First-principles data

| crystal | space group | system | method | remark | result | measured |
|---|---|---|---|---|---|---|
| Br2 S3 Te2 | C2 | - | r2SCAN+D4 | - | volumetric mass density 4.02 g/cm³ | - |
| Si2 Y1 Zr2 | I4/mmm | - | r²SCAN | - | V/N 21.1 A^3/atom | - |
| Ag2 Gd3 In1 | P-3m1 | - | r²SCAN | - | total magnetic moment per atom 3.80 μ_B/atom | - |
| BiIn2Te2 | P-3m1 | - | r2SCAN+rVV10 | - | V/N 36.5 A^3/atom | - |
| wurtzite BeO | P63mc | - | HSE | - | theoretical bandgap energy 9.58 eV | band gap = 10.6 eV |
| Li1 Mn1 P1 | Fddd | - | r2SCAN+rVV10 | - | formation energy per atom -0.74 eV per atom | - |
| K3 O12 U4 | C2/m | - | r2SCAN+U | the magnetic order is undecided | max. atomic moment 0.91 μB; μ_0M_s 0.03 T; E(lowest non-FM order) − E(FM) -5 meV per magnetic atom | - |
| As1 Ca1 Li1 O4 | I-4 | - | r²SCAN | - | volumetric mass density 3.61 g/cm³; cohesion energy 4.86 eV per atom | - |
| Ca1 Eu2 O8 P2 | R-3m | - | r²SCAN | the magnetic order is undecided | max. atomic moment 6.71 μB; μ_0M_s 1.02 T; E(lowest non-FM order) − E(FM) 0.0 meV per magnetic atom | - |
| palladium disulfide | Cc | - | r2SCAN+rVV10 | - | theoretical lowest direct bandgap 1.45 eV | - |
| beryllium chloride | P42/nmc | - | the learned potential PET-MAD, at its own relaxed structure and not DFT's | - | relaxed volume (MLIP only) 20.23 A^3/atom; ΔEf (MLIP-only relaxation) -1.620 eV per atom; ML-potential energy above competing phases at the potential's own optimised structure 32 meV/atom | - |
| Sr2Br3 | C2/m | - | HSEsol | - | formation energy per atom -2.02 eV per atom | - |
| Sr4Ag2C6Se5 | P321 | - | r2SCAN+rVV10 | - | volumetric mass density 4.89 g/cm³; formation energy with respect to competing phases 50 meV/atom; cohesion energy 5.44 eV per atom; density of states at the Fermi energy 0.00 per eV per atom | - |
| Cu1 Mn1 O3 | P-1 | - | r2SCAN+U | - | theoretical bandgap energy 0.16 eV | - |
| Al2 Be3 Eu1 O7 | Cm | - | r2SCAN+U, with Eu²⁺ and U = 5 eV | - | position of the lowest unoccupied 4f level (r2SCAN+U) 12.6 eV; position of the highest occupied 4f level (r2SCAN+U) 2.1 eV | - |
| C3 Os1 W4 | R-3m | - | r²SCAN | - | total magnetic moment per atom 0.00 μ_B/atom | - |
| full-Heusler Ru2TiGa | - | - | r²SCAN | - | total magnetic moment per atom 0.00 μ_B/atom | - |
| Ga2 O7 Si2 | C2/m | - | r²SCAN | - | formation energy per atom -2.54 eV per atom | - |
| MgTi3Ni2B4 | Pmmm | - | r²SCAN | - | formation energy per atom -0.75 eV per atom | - |
| Cd1 Hf1 O6 Te1 | P321 | - | r2SCANh | - | theoretical bandgap energy 4.27 eV | - |
| silver bismuth sulfide | R-3m | - | r2SCAN+D4 | - | formation energy per atom -0.33 eV per atom | AgBiS2 (phase not stated): formation enthalpy = -118.6 kJ/mol (298 K, EMF) |
| ordered CsHg0.5Zn0.5F3 | R-3m | - | r2SCAN+rVV10 | - | total magnetic moment per atom 0.00 μ_B/atom | - |
| germanium | P-6m2 | no spin | r²SCAN | - | formation energy per atom 0.16 eV per atom | - |
| Co1 F4 K1 | C2/m | - | r2SCAN+U | - | max. atomic moment 3.07 μB; μ_0M_s 0.00 T; E(lowest non-FM order) − E(FM) -131.8 meV per magnetic atom | - |
| KBaFe2O6 | P4/mmm | - | r²SCAN | - | formation energy per atom -1.75 eV per atom | - |
| VMoF6 | R3 | - | r2SCAN+U | - | theoretical bandgap energy 1.31 eV | - |
| Al1 B2 Ti2 | Cmmm | - | r²SCAN | - | shear modulus G 159 GPa; elastic modulus 368 GPa | - |
| Cl6 S3 Se3 | P1 | - | r2SCAN+D4 | - | formation energy per atom -0.05 eV per atom | - |
| O6 Ra2 Tc1 Ti1 | Amm2 | - | r2SCAN+U | - | V/N 13.6 A^3/atom | - |
| CuFeO(OH)2F | Cc | - | HSE | - | theoretical lowest direct bandgap 3.64 eV | - |
| Ge1 Ru1 Ta1 | Ima2 | - | GGA-PBE | - | V/N 15.5 A^3/atom | - |
| La1 O2 Tl1 | R-3m | - | HSE | - | theoretical lowest direct bandgap 2.84 eV | - |